DFT results

When monoclinic CuInTiTe$_{3}$ (space group P2$_{1}$/m) is calculated with r2SCAN+rVV10, the interband part of Im ε(ω) at a photon energy of 0.5 eV is 13, the interband part of Im ε(ω) at a photon energy of 0.75 eV is 16, the interband part of Im ε(ω) at a photon energy of 1 eV is 12, the interband part of Im ε(ω) at a photon energy of 1.25 eV is 14, the interband part of Im ε(ω) at a photon energy of 1.5 eV is 18 and the interband part of Im ε(ω) at a photon energy of 2 eV is 20.
We ran r2SCAN meta-GGA on monoclinic Mg$_{2}$Pd$_{3}$Pt$_{4}$ (space group C2/m) and found that its interband part of Im ε(ω) at a photon energy of 3 eV is 13 and its interband part of Im ε(ω) at a photon energy of 5 eV is 4.8.
We ran r2SCAN+rVV10 on tetragonal SrCa$_{2}$GaN (space group P4/mmm) and found that its interband part of Im ε(ω) at a photon energy of 3 eV is 7.3 and its interband part of Im ε(ω) at a photon energy of 5 eV is 3.4.
We ran r2SCAN meta-GGA on orthorhombic AgZn$_{6}$Ga$_{5}$ (space group Pmmm) and found that its interband part of Im ε(ω) at a photon energy of 0.5 eV is 116, its interband part of Im ε(ω) at a photon energy of 0.75 eV is 64, its interband part of Im ε(ω) at a photon energy of 1 eV is 61, its interband part of Im ε(ω) at a photon energy of 1.25 eV is 64, its interband part of Im ε(ω) at a photon energy of 1.5 eV is 54 and its interband part of Im ε(ω) at a photon energy of 2 eV is 31.
We ran r2SCAN meta-GGA on V6InSb (space group Pm-3) and found that its interband part of Im ε(ω) at a photon energy of 0.5 eV is 66, its interband part of Im ε(ω) at a photon energy of 0.75 eV is 45, its interband part of Im ε(ω) at a photon energy of 1 eV is 38, its interband part of Im ε(ω) at a photon energy of 1.25 eV is 34, its interband part of Im ε(ω) at a photon energy of 1.5 eV is 28 and its interband part of Im ε(ω) at a photon energy of 2 eV is 27.
When AgAuNb2Se4 (space group P-3m1) is calculated with r2SCAN meta-GGA, the interband part of Im ε(ω) at a photon energy of 3 eV is 11 and the interband part of Im ε(ω) at a photon energy of 5 eV is 11.
We ran r2SCAN+rVV10 on tetragonal YCu$_{2}$Sb$_{2}$O$_{4}$Se$_{2}$ (space group I4/mmm) and found that its interband part of Im ε(ω) at a photon energy of 3 eV is 4.9 and its interband part of Im ε(ω) at a photon energy of 5 eV is 5.8.
When Mg8Zr (space group I4/mmm) is calculated with r2SCAN meta-GGA, the interband part of Im ε(ω) at a photon energy of 3 eV is 8.0 and the interband part of Im ε(ω) at a photon energy of 5 eV is 1.9.
We ran r2SCAN meta-GGA on cubic YMgIr$_{4}$ (space group F$\bar{4}$3m) and found that its interband part of Im ε(ω) at a photon energy of 3 eV is 7.5 and its interband part of Im ε(ω) at a photon energy of 5 eV is 7.1.
We ran r2SCAN meta-GGA on ε-tantalum mononitride (space group P$\bar{6}$2m) and found that its interband part of Im ε(ω) at a photon energy of 3 eV is 15 and its interband part of Im ε(ω) at a photon energy of 5 eV is 7.5.
We ran r2SCAN meta-GGA on tetragonal Y$_{2}$PtCu$_{3}$Ga$_{4}$ (space group P$\bar{4}$m2) and found that its interband part of Im ε(ω) at a photon energy of 0.5 eV is 76, its interband part of Im ε(ω) at a photon energy of 0.75 eV is 42, its interband part of Im ε(ω) at a photon energy of 1 eV is 32, its interband part of Im ε(ω) at a photon energy of 1.25 eV is 25, its interband part of Im ε(ω) at a photon energy of 1.5 eV is 18 and its interband part of Im ε(ω) at a photon energy of 2 eV is 11.
We ran r2SCAN meta-GGA on Hf3ZrNi2 (space group Fmm2) and found that its interband part of Im ε(ω) at a photon energy of 3 eV is 12 and its interband part of Im ε(ω) at a photon energy of 5 eV is 6.4.
We ran r2SCAN meta-GGA on orthorhombic Ca$_{3}$Mg$_{2}$ (space group Fdd2) and found that its interband part of Im ε(ω) at a photon energy of 0.5 eV is 103, its interband part of Im ε(ω) at a photon energy of 0.75 eV is 37, its interband part of Im ε(ω) at a photon energy of 1 eV is 19, its interband part of Im ε(ω) at a photon energy of 1.25 eV is 11, its interband part of Im ε(ω) at a photon energy of 1.5 eV is 6.8 and its interband part of Im ε(ω) at a photon energy of 2 eV is 4.2.
When hexagonal Ag$_{6}$AuIn (space group P$\bar{6}$m2) is calculated with r2SCAN meta-GGA, the interband part of Im ε(ω) at a photon energy of 3 eV is 3.5 and the interband part of Im ε(ω) at a photon energy of 5 eV is 4.0.
We ran r2SCAN meta-GGA on Sc4Ru2PdSn (space group R-3m) and found that its interband part of Im ε(ω) at a photon energy of 0.5 eV is 77, its interband part of Im ε(ω) at a photon energy of 0.75 eV is 61, its interband part of Im ε(ω) at a photon energy of 1 eV is 42, its interband part of Im ε(ω) at a photon energy of 1.25 eV is 19, its interband part of Im ε(ω) at a photon energy of 1.5 eV is 14 and its interband part of Im ε(ω) at a photon energy of 2 eV is 11.
When rhombohedral YMgPt$_{4}$Al$_{2}$ (space group R$\bar{3}$m) is calculated with r2SCAN meta-GGA, the interband part of Im ε(ω) at a photon energy of 0.5 eV is 62, the interband part of Im ε(ω) at a photon energy of 0.75 eV is 55, the interband part of Im ε(ω) at a photon energy of 1 eV is 46, the interband part of Im ε(ω) at a photon energy of 1.25 eV is 41, the interband part of Im ε(ω) at a photon energy of 1.5 eV is 30 and the interband part of Im ε(ω) at a photon energy of 2 eV is 18.
We ran r2SCAN meta-GGA on MoCr2PtN (space group P4/mmm) and found that its interband part of Im ε(ω) at a photon energy of 3 eV is 15 and its interband part of Im ε(ω) at a photon energy of 5 eV is 9.7.
We ran r2SCAN meta-GGA on rhombohedral Sc$_{4}$MgPdZn$_{2}$ (space group R$\bar{3}$m) and found that its interband part of Im ε(ω) at a photon energy of 3 eV is 8.6 and its interband part of Im ε(ω) at a photon energy of 5 eV is 8.6.
When tetragonal NiRhCu$_{4}$ (space group P4/mmm) is calculated with r2SCAN meta-GGA, the interband part of Im ε(ω) at a photon energy of 3 eV is 11 and the interband part of Im ε(ω) at a photon energy of 5 eV is 5.7.
When BaSrPdSi3 (space group Fmmm) is calculated with r2SCAN meta-GGA, the interband part of Im ε(ω) at a photon energy of 3 eV is 13 and the interband part of Im ε(ω) at a photon energy of 5 eV is 5.9.
We ran r2SCAN meta-GGA on orthorhombic Y$_{3}$Ni$_{5}$Si (space group Imma) and found that its interband part of Im ε(ω) at a photon energy of 3 eV is 12 and its interband part of Im ε(ω) at a photon energy of 5 eV is 6.8.
We ran r2SCAN meta-GGA on monoclinic SrAu$_{4}$Zn (space group C2/m) and found that its interband part of Im ε(ω) at a photon energy of 3 eV is 5.6 and its interband part of Im ε(ω) at a photon energy of 5 eV is 4.7.
We ran r2SCAN meta-GGA on tetragonal Sc$_{3}$AgAl$_{2}$ (space group P4/mmm) and found that its interband part of Im ε(ω) at a photon energy of 0.5 eV is 36, its interband part of Im ε(ω) at a photon energy of 0.75 eV is 31, its interband part of Im ε(ω) at a photon energy of 1 eV is 26, its interband part of Im ε(ω) at a photon energy of 1.25 eV is 28, its interband part of Im ε(ω) at a photon energy of 1.5 eV is 28 and its interband part of Im ε(ω) at a photon energy of 2 eV is 23.
We ran r2SCAN meta-GGA on orthorhombic ScPdAg (space group Cmcm) and found that its interband part of Im ε(ω) at a photon energy of 3 eV is 11 and its interband part of Im ε(ω) at a photon energy of 5 eV is 9.7.
When cubic Nb$_{3}$Al$_{3}$N (space group Fd$\bar{3}$m) is calculated with r2SCAN meta-GGA, the interband part of Im ε(ω) at a photon energy of 3 eV is 20 and the interband part of Im ε(ω) at a photon energy of 5 eV is 9.9.
We ran r2SCAN meta-GGA on orthorhombic La$_{3}$NiGa$_{10}$ (space group Pmmm) and found that its interband part of Im ε(ω) at a photon energy of 0.5 eV is 38, its interband part of Im ε(ω) at a photon energy of 0.75 eV is 33, its interband part of Im ε(ω) at a photon energy of 1 eV is 32, its interband part of Im ε(ω) at a photon energy of 1.25 eV is 33, its interband part of Im ε(ω) at a photon energy of 1.5 eV is 27 and its interband part of Im ε(ω) at a photon energy of 2 eV is 23.
When Mg2PdAu (space group P4/mmm) is calculated with r2SCAN meta-GGA, the interband part of Im ε(ω) at a photon energy of 3 eV is 5.2 and the interband part of Im ε(ω) at a photon energy of 5 eV is 2.7.
We ran r2SCAN+rVV10 on monoclinic CoN$_{2}$Se$_{2}$ (space group C2/m) and found that its interband part of Im ε(ω) at a photon energy of 0.5 eV is 5.4, its interband part of Im ε(ω) at a photon energy of 0.75 eV is 1.0, its interband part of Im ε(ω) at a photon energy of 1 eV is 6.5, its interband part of Im ε(ω) at a photon energy of 1.25 eV is 4.6, its interband part of Im ε(ω) at a photon energy of 1.5 eV is 10 and its interband part of Im ε(ω) at a photon energy of 2 eV is 9.8.
We ran r2SCAN meta-GGA on orthorhombic HoNiGe$_{3}$ (space group Cmmm) and found that its interband part of Im ε(ω) at a photon energy of 0.5 eV is 31, its interband part of Im ε(ω) at a photon energy of 0.75 eV is 27, its interband part of Im ε(ω) at a photon energy of 1 eV is 21, its interband part of Im ε(ω) at a photon energy of 1.25 eV is 26, its interband part of Im ε(ω) at a photon energy of 1.5 eV is 24 and its interband part of Im ε(ω) at a photon energy of 2 eV is 22.
When orthorhombic Ti$_{6}$Co$_{2}$Pt (space group Immm) is calculated with r2SCAN meta-GGA, the interband part of Im ε(ω) at a photon energy of 3 eV is 21 and the interband part of Im ε(ω) at a photon energy of 5 eV is 9.4.
When hexagonal YbHgSn (space group P6$_{3}$mc) is calculated with r2SCAN meta-GGA, the interband part of Im ε(ω) at a photon energy of 3 eV is 16 and the interband part of Im ε(ω) at a photon energy of 5 eV is 5.5.
When hexagonal La$_{2}$Zn$_{6}$Ge$_{3}$ (space group P$\bar{6}$2m) is calculated with r2SCAN meta-GGA, the interband part of Im ε(ω) at a photon energy of 3 eV is 21 and the interband part of Im ε(ω) at a photon energy of 5 eV is 8.8.